First-principles data

crystal  case  theory  remark  result
InAs (F-43m) with Be replacing 3.7% of the In atoms (6.6×10²⁰ cm⁻³)  periodic impurity array (q = 0), undoped r2SCAN+rVV10 latt. params., w/o SOC  HSE06 on r²SCAN geometries  not checked against measurements  Fermi energy measured down from the top of the valence band in the dopant-free host with as many holes and a uniform neutralizing background 0.218 eV
rutile SnO2  interstitial H, charge state +1, free-carrier scattering neglected, defect concentration 1 × 10²⁰ cm⁻³, T = 300 K, RTA  PBEsol (partly with r²SCAN force constants) + T-matrix and Boltzmann transport  the same calculation in r2SCAN missed its lab check on dopants that give free carriers; the defect's scattering is probably a little low  frequency at which the cumulative κL reaches 50% of its total 2.8 THz; phonon mean free path Λ corresponding to a normalized cumulative thermal conductivity of 50% 62 nm
amorphous mixed oxide of indium, gallium and zinc in the atomic proportions 2:1:3  O atom (neighbours Zn at 2.01 Å (which has 4 O), Zn at 2.04 Å (5 O), In at 2.12 Å (5 O), In at 2.15 Å (5 O); 2.12 Å from the defect) at an O vacancy (charge +2; the missing O was bonded to 1 In, 1 Ga and 2 Zn; nearest metals Zn at 1.8 Å, In at 2.1 Å, Zn at 2.5 Å, Ga at 2.7 Å and Zn at 3.1 Å)  r2SCAN  not checked against measurements; a learned potential made the glass; includes a lasting rearrangement of the glass; without the cell's charged background, about 0.2 eV higher per unit of positive charge; with the core hole its sign may differ  initial-state chemical shift of the O 1s binding energy from its mean in the defect-free film 0.38 eV; initial-state oxygen 1s core-electron binding energy minus that of the same atom without the defect 0.83 eV
anatase cell of 8 TiO2 units with 2 Al and 1 Mo occupying Ti positions  lowest in energy of the configurations sampled, Cm structure relaxed to zero stress, undistorted anatase axes a ≤ b  PBEsol  the same calculation in r2SCAN+rVV10 missed its lab check  ω_soft (E ∥ a) 199 cm-1; soft-mode frequency (E ∥ b) 143 cm-1; frequency of the c-polarised soft phonon 251 cm-1; proportion of the ionic dielectric response along a arising from the soft phonon 0.23; relative contribution of the soft mode to the lattice dielectric constant along b 0.15; soft-mode share of the c-axis lattice permittivity 0.19
gas-phase reaction Al(CH3)3 + Si(O)(OSiH3)2 → Al(OSi(CH3)(OSiH3)2)(CH3)2  second reactant: a molecular model of a silanone, which is an Si=O; surface modeled: silica  ωB97X-D3(BJ)  the new group bends back onto the metal, which a surface may not allow  S(products) − S(reactants) at 298 K and 1 bar -192.4 J/(mol K); ΔZPVE from reactants to products 13.6 kJ mol⁻¹
diamond cubic Si  substitutional B complexed with substitutional Al, charge -1, spin 1/2, about C3v symmetry, nucleus: B with 3 Si at 2.04 Å and 1 Al at 2.28 Å, part of the defect and with the most spin  r²SCAN on HSE06 geometries  probably depends on the cell's size; in a test radical the isotropic part was over 25% off the all-electron value  a_iso(¹¹B) 28.0 MHz; b(¹¹B) (A∥ = a + 2b) 12.5 MHz
CH3NCH* on Hf/N-terminated HfN(100)  -  rev-vdW-DF2  the program warned about an electronic state  net charge of the adsorbed species by Bader analysis -0.77 e; work-function difference between the surface with and without the adsorbate, one adsorbate per 1.03 nm² -0.02 eV; highest-frequency harmonic mode of the adsorbate 2971 cm-1
monoclinic (P21/c) HfO2  clamped to the polar phase's (011) plane at -3% biaxial strain, in its own lowest orientation  r²SCAN+rVV10  not checked against measurements  mean strain-clamped static permittivity, electronic plus ionic 18.4; static permittivity normal to the film (at fixed strain, with its long axis at about 45° to the film's normal, its twofold axis in the film's plane and the normal within its acute angle) 16.6; average high-frequency dielectric constant ε∞ 4.55; smallest principal static relative permittivity, strain-clamped 14.7; intermediate principal component of the static permittivity tensor (clamped) 18.3; highest principal component of the static clamped-strain permittivity 22.2
gas-phase dissociation MoO(Me-amd)2⁺ → MoO(Me-amd)⁺ + Me-amd  Me-amd: N,N'-dimethylacetamidinato  ωB97M-V//ωB97X-D3(BJ)  not checked against measurements  ΔE_diss(0 K) 5.17 eV
elementary step H2O(ad) → OH(ad) + H(ad) on acac-modified Ru(10-15) (ligand density 1.8 nm⁻²)  1.69 nm² cell, acac: acetylacetonate  harmonic transition-state theory on r²SCAN+rVV10//rev-vdW-DF2  the same calculation in rev-vdW-DF2 missed its lab check on clean surfaces' barriers; the barrier may be far too high, as the path may not begin at the reactant's lowest pose; any barrier to entering the layer is left out  log10(reaction probability per collision from the gas) at 300 °C, site blocking by the layer ignored -0.7
reaction Ti(N(CH3)2)2NCl* → Ti(N(CH3)2)2N* + Cl* on N/Ti-terminated TiN(100)  -  r²SCAN+rVV10//rev-vdW-DF2  the same calculation in rev-vdW-DF2 missed its lab check  energy barrier for the surface reaction from the adsorbed initial state 0.95 eV
glassy Ga2O3  Ga atom (bonded to 4 O; to 5 O without the defect; 2.17 Å from the defect) at an O vacancy holding one H (charge +1; as H on metal; the missing O was bonded to 3 Ga; nearest metals Ga at 1.9 Å, Ga at 2.2 Å, Ga at 2.3 Å, Ga at 3.3 Å and Ga at 3.7 Å)  HSE06 on r²SCAN geometries  such values missed their lab check; a learned potential made the glass  ⁷¹Ga C_Q 24.0 MHz